According to r²SCAN, Br3 Cl3 Hg2 Pb1 (space group R3, rhombohedral) has an ion-clamped dielectric constant (r²SCAN) of 4.88.
According to r²SCAN, Br5 Ca4 P1 (space group C2/m, monoclinic) has an ion-clamped dielectric constant (r²SCAN) of 3.69.
According to r²SCAN, Ca1 Mg2 N2 (space group P-3m1, trigonal) has an ion-clamped dielectric constant (r²SCAN) of 5.16.
At the r²SCAN level, In3AsSe2I2 (space group Imm2) shows an ion-clamped dielectric constant (r²SCAN) of 6.55.
At the r²SCAN level, ordered In0.5Ga0.5Br (space group Pmma, orthorhombic) shows an ion-clamped dielectric constant (r²SCAN) of 7.30.
According to r²SCAN, Ba1 I1 N1 O2 (space group Pnma, orthorhombic) has an ion-clamped dielectric constant (r²SCAN) of 3.54.
According to r²SCAN, B2 Lu1 O6 Y1 (space group P-1, triclinic) has an ion-clamped dielectric constant (r²SCAN) of 3.37.
According to r²SCAN, Li5Al3Si2P2 (space group P-4m2) has an ion-clamped dielectric constant (r²SCAN) of 9.49.
As measured, CdGeP2 (I-42d) has an electronic permittivity of 9.85 (chalcopyrite). At the r²SCAN level, chalcopyrite CdGeP2 shows an ion-clamped dielectric constant (r²SCAN) of 10.84.
According to r²SCAN, Cd1 P4 Sr2 Zn3 (space group Pm, monoclinic) has an ion-clamped dielectric constant (r²SCAN) of 9.58.
According to r²SCAN, C1 F1 Hg1 K1 O3 (space group P-6, hexagonal) has an ion-clamped dielectric constant (r²SCAN) of 2.93.
According to r²SCAN, Hf2 I4 N2 Pt1 (space group C2/m, monoclinic) has an ion-clamped dielectric constant (r²SCAN) of 5.76.